Q: What does GGA-PBEsol give for Al3PAs2 (P3m1)?
A: The theoretical bandgap is 1.26 eV.

Q: What does DFT-LDA give for cubic NbC (+1.6% (111) biaxial strain)?
A: The basal-plane ρλ is 7.283 10⁻¹⁶ Ω m² and the c-axis resistivity scaling figure of merit (ρ_0λ) is 6.973 10⁻¹⁶ Ω m².

Task: estimate the r²SCAN result for ordered AlAs0.5P0.5 (R-3m).
Answer: lowest q = 0 optical phonon frequency ν_opt (minus sign if imaginary) 129.6 1/cm

Task: estimate the PET-OMat-S (machine-learned potential) result for HfTi2CN2 (P-3m1).
Answer: lowest q = 0 optical phonon frequency ν_opt (minus sign if imaginary) 123.3 1/cm